[DFT (r2SCAN)] Ge1 Ni1 U1 (Pnma): Ge 4s orbital occupancy per atom = 1.2, germanium 4s band centre (filled states only, Fermi level at zero) = -9.01 eV, Ge 4p orbital occupancy per atom = 2.8, germanium 4p band centre (filled states only, Fermi level at zero) = -3.01 eV
[DFT (r2SCAN)] Ga3 Ni4 Sc2 Zn1 (P-4m2): Ga 4s orbital occupancy per atom = 1.3, gallium 4s band centre (filled states only, Fermi level at zero) = -7.05 eV, Ga 4p orbital occupancy per atom = 2.7, gallium 4p band centre (filled states only, Fermi level at zero) = -3.22 eV
[DFT (r2SCAN)] Pt9 Sc2 Y1 (P4/mmm): Y 4d orbital occupancy per atom = 2.2, yttrium 4d band centre (filled states only, Fermi level at zero) = -3.39 eV, Sc 3d orbital occupancy per atom = 1.8, scandium 3d band centre (filled states only, Fermi level at zero) = -3.09 eV, Pt 5d orbital occupancy per atom = 9.0, platinum 5d band centre (filled states only, Fermi level at zero) = -3.26 eV
[DFT (r2SCAN)] K4 Mn1 O8 Tl3 (C2/m): Mn 3d orbital occupancy per atom = 4.9, centre of gravity of the occupied Mn 3d states with respect to the top of the valence band = -2.93 eV, O 2p orbital occupancy per atom = 5.0, centre of gravity of the occupied O 2p states with respect to the top of the valence band = -2.72 eV
[DFT (r2SCAN)] Dy2 Rh3 Sn5 (Cmc21): Sn 5p orbital occupancy per atom = 2.6, tin 5p band centre (filled states only, Fermi level at zero) = -3.17 eV
[DFT (r2SCAN)] In5 Mn2 Ti4 (P2/m): Ti 3d orbital occupancy per atom = 3.0, titanium 3d band centre (filled states only, Fermi level at zero) = -1.59 eV, Mn 3d orbital occupancy per atom = 5.7, manganese 3d band centre (filled states only, Fermi level at zero) = -2.58 eV, In 5s orbital occupancy per atom = 1.1, indium 5s band centre (filled states only, Fermi level at zero) = -5.97 eV
[DFT (r2SCAN)] Ge1 In4 La3 (I4/mcm): In 5p orbital occupancy per atom = 2.0, indium 5p band centre (filled states only, Fermi level at zero) = -1.96 eV, Ge 4s orbital occupancy per atom = 1.4, germanium 4s band centre (filled states only, Fermi level at zero) = -7.51 eV, Ge 4p orbital occupancy per atom = 2.7, germanium 4p band centre (filled states only, Fermi level at zero) = -1.27 eV
[DFT (r2SCAN)] Cu2 Ge2 Yb1 (I4/mmm): Ge 4s orbital occupancy per atom = 1.3, germanium 4s band centre (filled states only, Fermi level at zero) = -9.17 eV, Ge 4p orbital occupancy per atom = 3.2, germanium 4p band centre (filled states only, Fermi level at zero) = -3.36 eV
[DFT (r2SCAN)] Hf2 Ir1 Pt1 (Cmcm): Hf 5d orbital occupancy per atom = 2.9, hafnium 5d band centre (filled states only, Fermi level at zero) = -3.38 eV, Ir 5d orbital occupancy per atom = 8.0, iridium 5d band centre (filled states only, Fermi level at zero) = -3.46 eV, Pt 5d orbital occupancy per atom = 8.8, platinum 5d band centre (filled states only, Fermi level at zero) = -4.36 eV
[DFT (r2SCAN)] LaAlGe2O7 (P21/c): La 5d orbital occupancy per atom = 1.1, centre of gravity of the occupied La 5d states with respect to the top of the valence band = -2.75 eV, La 4f orbital occupancy per atom = 0.2, centre of gravity of the occupied La 4f states with respect to the top of the valence band = -1.91 eV, Al 3p orbital occupancy per atom = 0.6, centre of gravity of the occupied Al 3p states with respect to the top of the valence band = -3.74 eV
[DFT (r2SCAN)] Al3 Cu1 Gd2 Si2 Y1 (Amm2): Gd 5d orbital occupancy per atom = 2.4, gadolinium 5d band centre (filled states only, Fermi level at zero) = -2.58 eV, Gd 4f orbital occupancy per atom = 7.0, gadolinium 4f band centre (filled states only, Fermi level at zero) = -5.14 eV, Y 4d orbital occupancy per atom = 2.2, yttrium 4d band centre (filled states only, Fermi level at zero) = -2.53 eV
[r2SCAN+rVV10] Cd1 Se4 Sn1 Tl2 (I-42m): Tl 6s orbital occupancy per atom = 1.9, centre of gravity of the occupied Tl 6s states with respect to the top of the valence band = -4.70 eV, Tl 6p orbital occupancy per atom = 1.0, Cd 4d orbital occupancy per atom = 10, centre of gravity of the occupied Cd 4d states with respect to the top of the valence band = -8.49 eV, Sn 5s orbital occupancy per atom = 1.3
[DFT (r2SCAN)] Pd12Cu3In (P4/mmm): Pd 4d orbital occupancy per atom = 9.3, palladium 4d band centre (filled states only, Fermi level at zero) = -2.63 eV, Cu 3d orbital occupancy per atom = 9.8, copper 3d band centre (filled states only, Fermi level at zero) = -2.08 eV, In 5s orbital occupancy per atom = 1.1, indium 5s band centre (filled states only, Fermi level at zero) = -6.39 eV
[r2SCAN+rVV10] RbTlPdBr4 (Pmmm): Rb 4p orbital occupancy per atom = 6.0, centre of gravity of the occupied Rb 4p states with respect to the top of the valence band = -9.64 eV, Tl 6s orbital occupancy per atom = 2.0, centre of gravity of the occupied Tl 6s states with respect to the top of the valence band = -3.43 eV, Tl 6p orbital occupancy per atom = 0.8, Pd 4d orbital occupancy per atom = 8.9
[DFT (r2SCAN)] Co1 Ga1 Pt2 (I4/mmm): Ga 4p orbital occupancy per atom = 2.4, gallium 4p band centre (filled states only, Fermi level at zero) = -4.68 eV
[DFT (r2SCAN)] Ge2 Ir1 Rh1 (Pmn21): Ge 4p orbital occupancy per atom = 2.6, germanium 4p band centre (filled states only, Fermi level at zero) = -3.98 eV
[DFT (r2SCAN)] Cr1 Se3 Zr1 (R-3): Cr 3d orbital occupancy per atom = 4.7, chromium 3d band centre (filled states only, Fermi level at zero) = -2.65 eV, Zr 4d orbital occupancy per atom = 2.8, Se 4p orbital occupancy per atom = 4.6, selenium 4p band centre (filled states only, Fermi level at zero) = -3.68 eV
[DFT (r2SCAN)] O1 Sc2 Sn2 Sr2 (I4/mmm): Sc 3d orbital occupancy per atom = 1.6, scandium 3d band centre (filled states only, Fermi level at zero) = -2.65 eV, Sn 5s orbital occupancy per atom = 1.6, tin 5s band centre (filled states only, Fermi level at zero) = -7.38 eV, Sn 5p orbital occupancy per atom = 3.9, tin 5p band centre (filled states only, Fermi level at zero) = -1.81 eV
[DFT (r2SCAN)] Nd1 Sn1 Zn1 (P63/mmc): Sn 5p orbital occupancy per atom = 3.4, tin 5p band centre (filled states only, Fermi level at zero) = -2.38 eV
[r2SCAN+rVV10] Tl3IrCl6 (P21/c): Tl 6s orbital occupancy per atom = 1.9, centre of gravity of the occupied Tl 6s states with respect to the top of the valence band = -3.97 eV, Tl 6p orbital occupancy per atom = 0.8, Ir 5d orbital occupancy per atom = 7.4, centre of gravity of the occupied Ir 5d states with respect to the top of the valence band = -2.30 eV, Cl 3p orbital occupancy per atom = 5.4
[DFT (r2SCAN)] La2CoCu (Amm2): La 5d orbital occupancy per atom = 2.4, lanthanum 5d band centre (filled states only, Fermi level at zero) = -1.71 eV, La 4f orbital occupancy per atom = 0.2, lanthanum 4f band centre (filled states only, Fermi level at zero) = -1.35 eV, Co 3d orbital occupancy per atom = 7.8, cobalt 3d band centre (filled states only, Fermi level at zero) = -1.78 eV
[DFT (r2SCAN)] La2 Pd3 Si5 (Ibam): La 5d orbital occupancy per atom = 2.3, lanthanum 5d band centre (filled states only, Fermi level at zero) = -2.94 eV, La 4f orbital occupancy per atom = 0.2, lanthanum 4f band centre (filled states only, Fermi level at zero) = -2.13 eV, Pd 4d orbital occupancy per atom = 9.2, palladium 4d band centre (filled states only, Fermi level at zero) = -4.25 eV
[DFT (r2SCAN)] Ir7 La3 Ni2 (R-3m): La 5d orbital occupancy per atom = 2.3, lanthanum 5d band centre (filled states only, Fermi level at zero) = -3.02 eV, La 4f orbital occupancy per atom = 0.3, lanthanum 4f band centre (filled states only, Fermi level at zero) = -1.92 eV, Ni 3d orbital occupancy per atom = 8.8, nickel 3d band centre (filled states only, Fermi level at zero) = -1.86 eV
[DFT (r2SCAN)] Ba2EuNbO6 (C2/c): Nb 4d orbital occupancy per atom = 2.6, centre of gravity of the occupied Nb 4d states with respect to the top of the valence band = -3.76 eV, O 2p orbital occupancy per atom = 5.0, centre of gravity of the occupied O 2p states with respect to the top of the valence band = -2.24 eV